{"compound": "SnB2VO6", "space_group": "R-3", "method": "LDA+U", "magnetic moment per atom [μ_B/atom]": 0.10}
{"compound": "K2UO4", "space_group": "I4/mmm", "system": "+3% biaxial strain in the (100) plane, other dimensions held", "method": "r2SCAN meta-GGA", "static relative permittivity": 14.2}
{"compound": "TiAg2Al", "space_group": "P4/mmm", "method": "EAM (force field)", "remark": "doubtful: it relaxed to a cell whose proportions differ from the given one's by over 8%", "elastic tensor component C44 [GPa]": 36.20, "Poisson's ratio ν_H in the Hill approximation": 0.378, "polycrystalline longitudinal elastic wave velocity v_l [km s⁻¹]": 4.451, "transverse sound velocity v_t of the polycrystalline aggregate [km s⁻¹]": 1.974, "Debye temperature from elastic constants [K]": 256.7}
{"compound": "N3Cl", "space_group": "Cmc21", "system": "at 4 GPa", "method": "rev-vdW-DF2", "average volume per atom [Å³/atom]": 13.7}
{"compound": "Pt5CuSi", "space_group": "P4/mmm", "method": "r2SCAN+SOC", "E_form [eV atom⁻¹]": -0.34}
{"compound": "C10H6Cl2N2S2", "space_group": "P-1", "system": "at 2 GPa", "method": "r2SCAN+D3(BJ)-ATM", "effective mass of electrons [m_e]": 0.81}
{"compound": "RbMg4Bi3", "space_group": "P4/mmm", "method": "r2SCAN+D3(BJ)", "effective mass of electrons [m_e]": 0.37}
{"compound": "Sr2AlNbO6", "space_group": "P4/mmm", "system": "P4/mmm configuration, 67% heteroatomic pairs", "method": "r2SCAN meta-GGA", "energy per atom referenced to the Fm-3m atomic arrangement [meV/atom]": 47.00}
{"compound": "C16H30Si2", "space_group": "P-1", "system": "at 2 GPa", "method": "sX-LDA", "remark": "doubtful", "harmonic mean of the directional hole effective masses [m_e]": 2.812}
{"compound": "GaB2As3", "space_group": "P6_3mc", "method": "DFT (PBEsol)", "average volume per atom [Å³/atom]": 16.3}
{"compound": "NiReS4", "space_group": "Cmmm", "method": "r2SCAN meta-GGA", "density ρ [g/cm^3]": 6.066, "average nearest-neighbor distance [Å]": 2.289, "unit cell dimension a [Å]": 7.490, "lattice parameter b [Å]": 7.594, "lattice constant c [Å]": 3.591, "⟨d_NN⟩ (Ni site, 6-fold coordination) [Å]": 2.291}
{"compound": "BaCaBiF", "space_group": "P4/nmm", "method": "r2SCAN meta-GGA", "calculated smallest valence-to-conduction band gap at the same k-point [eV]": 1.445}